Simulation summary

According to HSE06, a Ga vacancy with added H near the interface of Si3N4 on the polar faces of Al0.25Ga0.75N (3.2 Å into the Al0.25Ga0.75N from interface 1, the metal face, (0001), of Al0.25Ga0.75N against Si3N4) (remark: one site in one model; the defect moves or rebonds away from this site; includes a wider rearrangement of the stack; not checked against measurements) has a binding energy of H referenced to interstitial H (5.8 Å into Al₀.₂₅Ga₀.₇₅N), Fermi energy at the VBM of Al₀.₂₅Ga₀.₇₅N, positive = bound of 0.63 eV.